formula; method; energy change from the start [eV]
Si: the Si(001) surface with 1 B and 2 Si added, structure d2da5a; PBEsol; -0.26